TiO2 in the rutile structure with Al on 1 of the Ti sites and H on 1 of the interstitial sites in 8 formula units, film orientation: (110), in-plane lattice: clamped to RuO2, space group: P1, configuration: lowest in energy found by r2SCAN+rVV10 (remark: not checked against measurements) => effective coordination number (ECoN) of Ti 5.4, largest Ti displacement magnitude u_max from ideal positions 0.25 Å, largest O displacement magnitude u_max from ideal positions 0.21 Å, ⟨H–X⟩ bond length 0.981 Å, shortest nearest-neighbour bond length at H sites 0.981 Å, effective coordination number (ECoN) of H 1